With DFT (LDA), we obtain for Cd2PbSnBr4I4 [P-1] (biaxial ε_∥ = +0.75%, (100) plane) a calculated smallest direct gap of 2.313 eV.
With DFT-PBEsol, we obtain for A15 V3Au [Pm-3n] a formation energy of -0.1 eV per atom.
Calculations on RuCuAl4 intermetallic [P4/mmm] (biaxial ε_∥ = +1.5%, (001) plane) with DFT-PBEsol yield a density of states within about 0.2 eV of the Fermi level of 0.445 states/eV per atom and a mean in-plane stress, positive in tension of 2.434 GPa.
Calculations on EuOBr [P4/nmm] (+1.6% uniaxial strain along [001]) with r2SCAN+D3(BJ) yield a density of states within about 0.2 eV of the Fermi level of 0.446 states/eV per atom, a spin polarisation near the Fermi level of 99.96 %, a largest spin moment on one atom of 5.934 μB, an energy relative to the unstrained cell of 0.097 meV/atom and a uniaxial stress, positive in tension of 0.278 GPa.
Calculations on the titanium selenide TiSe5 [Cmcm] (biaxial ε_∥ = +2.4%, (010) plane) with mBEEF (remark: doubtful) yield an extinction coefficient at 589 nm of 2.412.
Calculations on LiBGeO4 [I-4] (biaxial ε_∥ = +0.5%, (110) plane) with PBEsol+D3(BJ) yield a calculated smallest direct gap of 5.020 eV.
With DFT-r2SCAN, we obtain for InHBr2 [I4/mcm] a formation energy of -0.6 eV per atom.
With LAK, we obtain for SnMg2SiN4 [I-42m] (uniaxial strain ε = -0.5% along [001]) an energy relative to the unstrained cell of 0.202 meV/atom and a uniaxial stress, positive in tension of -0.820 GPa.
With DFT-r2SCAN, we obtain for MgBaPH [P4/nmm] (lattice parameters set to BaMgAsH values) a bulk modulus of 35 GPa.
With DFT-PBEsol, we obtain for Ga4SeS3 [Cmmm] a volume of 18 Å³ per atom.
With SG4, we obtain for the hafnium aluminum carbide Hf2Al2C3 [C2/m] a density of states within about 0.2 eV of the Fermi level of 0.287 states/eV per atom.
With DFT-r2SCAN, we obtain for ZrNi2As2 [I4/mmm] (on the lattice of ZrNi2P2) a reflectance at 589 nm of 55.09 %, a refractive index at 589 nm of 2.948, an extinction coefficient at 589 nm of 3.267, a refractive index at 193 nm of 2.443 and an extinction coefficient at 193 nm of 2.333.
Calculations on V3Se4 [P-1] with DFT-PBEsol yield a lattice constant a of 3.321 Å, a lattice constant b of 6.068 Å, a lattice constant c of 6.755 Å, a density of 6.534 g/cm³, a mean distance to the nearest neighbour of 2.454 Å and a shortest distance from Se to its first shell of neighbours of 2.411 Å.
Calculations on Cr2S3Se [P3m1] with PET-OMat-S+D3(BJ) (machine-learned potential) yield a shear modulus (Hill average) of 35.69 GPa, a Young's modulus (Hill average) of 88.20 GPa, an elastic constant C11 of 189.1 GPa, an elastic constant C12 of 64.91 GPa, an elastic constant C13 of 16.39 GPa and an elastic constant C33 of 49.67 GPa.
Calculations on the manganese titanium fluoride MnTiF6 [P-1] (biaxial ε_∥ = -3%, (010) plane) with DFT-HSE06 yield a largest spin moment on one atom of 4.406 μB.
With r2SCAN+SOC, we obtain for the lead hafnium niobium oxide Pb2HfNbO6 [P4/mmm] (ordered P4/mmm structure with 67% unlike-atom pairs) a density of states within about 0.4 eV of the Fermi level of 0.462 states/eV per atom.
With DFT-PBEsol, we obtain for TaLuN2O [P21/c] a volume of 12 Å³ per atom.
Calculations on the rubidium bismuth sulfide RbBiS2 [R3m] with PET-OMat-S (machine-learned potential) yield a bulk modulus of 36 GPa.
With DFT-r2SCAN, we obtain for Lu2AsTe [P3m1] a volume of 25 Å³ per atom.
With DFT-PBEsol, we obtain for PbCd2Se2Te [P3m1] a bulk modulus of 60 GPa.
Calculations on IrPtNi3Al5 [P4mm] with DFT-HSE06 (remark: doubtful: it includes the strain energy of another functional's geometry) yield a formation energy of -0.9 eV per atom.
With DFT-PBEsol, we obtain for RuSn2TiBa4O12 [R-3m] a formation energy of -2.4 eV per atom.
Calculations on Rh2YB2C [I4/mmm] (at a pressure of 5 GPa) with DFT-r2SCAN (remark: without LO-TO splitting) yield a highest zone-center phonon of 1306 cm⁻¹.
Calculations on the sodium uranium fluoride Na2UF8 [I4/mmm] with DFT-HSE06 yield a lattice constant a of 5.608 Å, a lattice constant c of 10.49 Å, a density of 4.388 g/cm³, a mean distance to the nearest neighbour of 2.164 Å, a shortest distance from F to its first shell of neighbours of 2.103 Å and a longest distance from F to its first shell of neighbours of 2.103 Å. Measurements on it find a = 5.27, c = 11.2 Å (single crystal, X-ray diffraction).
Calculations on C13H10N4O5 [C2] (at a pressure of 1.5 GPa) with HISS yield a calculated smallest direct gap of 3.171 eV.
Calculations on the thorium rhodium arsenide ThRhAs [P-42m] with DFT-HSE06 yield a calculated band gap of 0.0 eV.
Calculations on Al4GaIn3SbAs7 [Pm] (biaxial ε_∥ = +1.2%, (100) plane) with DFT-r2SCAN yield a calculated smallest direct gap of 0.403 eV.
With r2SCAN+D3(BJ), we obtain for VHf2S2Se4 [P-3m1] (uniaxial strain ε = -1.6% along [0001]) a magnetic moment of 0.1 μB per atom.
Calculations on In6AuAg2Ni3Pd3 [R3] with r2SCAN+rVV10 yield a volume of 18 Å³ per atom.
Calculations on Mo2Ni2Si3Ge [P4mm] with N12-SX yield a density of states within about 0.2 eV of the Fermi level of 0.506 states/eV per atom.
Calculations on In3N2As [I-4m2] with DFT-PBEsol yield a formation energy of 0.1 eV per atom.
With DFT-r2SCAN, we obtain for the copper hafnium telluride Cu2HfTe3 [Imm2] a formation energy of -0.3 eV per atom.